{"formula": "4H-SiC(000-1), with one H on each top C atom, after replacing 12.2 H per nm² by Br", "case": "removal of one surface atom as SiBr(g), 0.98 nm² cell", "xc": "rev-vdW-DF2//r2SCAN+rVV10", "remark": "not checked against measurements; a rebuilt layer, which a real surface needn't reach; an upper bound; on the hexagonally stacked one of this polytype's two terraces", "removal energy (at the easiest site found, with any ligands taken from the surface) [eV]": 4.63}
{"formula": "(2×1) Ge(100) with Cl on every dimer atom, one each, after 4.7 nm⁻² of the Cl is displaced by F", "case": "removal of one surface atom as GeF(g), 1.28 nm² cell", "xc": "RPBE//r2SCAN+rVV10", "remark": "not checked against measurements; an upper bound", "removal energy (at the easiest site found, with any ligands taken from the surface) [eV]": 3.08}